Simulation summary

[PBEsol + dilute-defect thermodynamics] ScSi in Cmcm, 0.2 at.% Sc-rich (remark: the same calculation in r2SCAN missed its lab check on diffusion in compounds): effective activation energy at 300 °C of diffusion by the Sc vacancy, formation plus migration (along b) = 6.81 eV, effective activation energy at 300 °C of diffusion by the Sc antisite-vacancy pair, formation plus migration (along b) = 3.68 eV, effective activation energy at 300 °C of diffusion by the Sc interstitial, formation plus migration (along b) = 5.49 eV